Simulation summary

| Formula | Space group | System | Theory | Remark | Result |
|---|---|---|---|---|---|
| tetragonal MgCu2GeTe4 | I-42m, #121 | pressurized to 8 GPa | DFT-LDA | - | calculated lowest direct bandgap 0.364 eV |
| trigonal Mg2Hg2SSe3 | P3m1, #156 | - | MACE-MPA-0 (machine-learned potential) | - | Hill shear modulus 15.35 GPa; Hill Young's modulus EH 41.30 GPa; single-crystal elastic constant C11 65.83 GPa; single-crystal elastic constant C12 37.46 GPa; single-crystal elastic constant C13 29.49 GPa; single-crystal elastic constant C33 75.08 GPa |
| tetragonal TiNi2Si2 | I4/mmm, #139 | - | MACE-MPA-0 (machine-learned potential) | - | bulk elastic modulus 166 GPa |
| orthorhombic MgScCu | Cmcm, #63 | - | r2SCAN meta-GGA | - | formation enthalpy -0.17 eV per atom |
| monoclinic BaCdB2O5 | C2, #5 | - | sX-LDA | - | calculated lowest direct bandgap 4.641 eV |
| tetragonal Ga2Te5 | I4/m, #87 | shear strain of +3.6% between the [001] and [110] directions | GGA-PBEsol | without LO-TO splitting | highest Γ-point phonon frequency 227 cm^-1 |
| trigonal In2GaN3 | P3m1, #156 | - | r2SCAN meta-GGA | without LO-TO splitting | highest Γ-point phonon frequency 672 cm^-1 |
| hexagonal SrAu3Ga2 | P6/mmm, #191 | - | r2SCAN meta-GGA | - | formation enthalpy -0.49 eV per atom |
| ZnAu2Sn | Fm-3m | - | vdW-DF-cx | - | volume 18.6 Å³ per atom |
| Sn3S4Se2 | C2/m | - | HSE06+D3(BJ) | - | formation enthalpy -0.56 eV per atom |
| Sc2AlInO6 | P21/c | - | WC | doubtful: it includes the strain energy of another functional's geometry | formation enthalpy -3.07 eV per atom |
| tetragonal Cd3Pd | I4/mmm, #139 | - | BEEF-vdW | - | calculated bandgap energy 0.00 eV |
| Nb2Pt | I4/mcm | -0.8% biaxial strain in the (001) plane | r2SCAN meta-GGA | - | volume 17.5 Å³ per atom |
| tetragonal Hf3ZrC2N2 | P4/mmm, #123 | - | GGA-PBEsol | - | formation enthalpy -1.49 eV per atom |
| In2Sn | C2/m | - | DFT-LDA | - | softest optical mode frequency at q = 0 (negative if unstable) 34.87 cm^-1 |
| tetragonal ScPdGa5 | P4/mmm, #123 | - | PET-OMat-S (machine-learned potential) | - | formation enthalpy -0.47 eV per atom |
| cubic TaGe | Fm-3m, #225 | - | HSE06 hybrid DFT | - | calculated bandgap energy 0.00 eV |
| rhombohedral LiIrS2 | R-3m, #166 | - | r2SCAN meta-GGA | - | a-axis lattice constant 3.602 Å; c-axis length 17.21 Å; theoretical density 6.785 g/cm^3; mean distance to the closest neighbouring atom 2.465 Å |
| ZnRhF6 | R-3 | +1.6% biaxial strain in the (0001) plane | SevenNet-0 (machine-learned potential) | - | total energy per atom referenced to zero strain 0.502 meV/atom; ⟨σ∥⟩ (tension positive) 0.337 GPa |
| orthorhombic Ga2AlAsSb2 | Imm2, #44 | - | r2SCAN-L | - | calculated bandgap energy 0.46 eV |
| YGaN2 | I-42d | - | DFT-LDA | doubtful: it includes the strain energy of another functional's geometry | formation enthalpy -1.37 eV per atom |
| monoclinic YHTeSe | Pm, #6 | - | PET-MAD-S 1.6+D3(BJ) (machine-learned potential) | without LO-TO splitting | highest Γ-point phonon frequency 2364 cm^-1 |
| orthorhombic IrPSe | Pmn21, #31 | - | HSEsol | - | calculated lowest direct bandgap 2.168 eV |
| monoclinic MgWO4 | - | -2% (001) biaxial strain | HSE06 hybrid DFT | - | maximum distance from O to its first-shell neighbors 2.109 Å; strain perpendicular to the (001) plane 1.369 % |